Simulation summary

Calculations on the gas-phase dissociative ionization e⁻ + GaMe(OiPr) → Ga(OiPr)⁺ + CH3 + 2 e⁻ with B2GP-PLYP-D3(BJ)//ωB97X-D3(BJ) (remark: not checked against measurements) yield a thermochemical threshold energy at 0 K of 9.71 eV. Calculations on the reaction Mo(PF3)6(g) + 18 chd(g) → Mo(s) + 18 C6H6(g) + 6 PH3(g) + 18 HF(g) (chd: 1,3-cyclohexadiene) with ωB97M(2) with measured sublimation enthalpies (remark: the same calculation in ωB97M-V missed its lab check) yield a reaction enthalpy at 298 K of 6.93 eV. With PBEsol ΔSCF on r²SCAN geometries, we obtain for a complex of Zr-site Si and O-site C in monoclinic zirconia (charge +2, on the O site with 3 Zr at 2.05 to 2.16 Å, atom: C with 2 O at 1.43 to 1.47 Å, 1 Si at 1.85 Å and 1 Zr at 2.44 Å, part of the defect) (remark: such values missed their lab check; less sure, as charge may have moved towards the hole) a core-level C 1s binding-energy shift (relative to interstitial C at charge +4) of -5.82 eV. With HSE06//r²SCAN+rVV10, we obtain for initially clean m-HfO2(-111) after O → 2 F exchange at 0.8 O sites per nm² (surface area of 1.31 nm² per cell) a shift of the vacuum level from the unmodified surface (against the potential deep in the slab) of 0.05 eV.